First-principles data

Crystal, Space group, Case, Functional, Volume [Å³ per atom]
ordered Ba0.5Ca0.5TiO3, Amm2, under biaxial strain of +3% in the (010) plane, r2SCAN, 12.8